1. monoclinic CaGd₂Te₄ in C2/m, No. 12: HSE06 calculated bandgap energy 1.55 eV
2. orthorhombic NaErTi₂O₆ in Pmc2₁, No. 26: HSE06 (remark: 4f levels left out) calculated direct gap Eg^dir 4.57 eV, calculated energy gap including spin-orbit interaction 4.55 eV
3. ScAsS in P4/nmm: r²SCAN+rVV10 net magnetic moment μ 0.00 μB/atom
4. triclinic Ag₄Zn₃Al₂ in P1̄, No. 2: r2SCAN net magnetic moment μ 0.00 μB/atom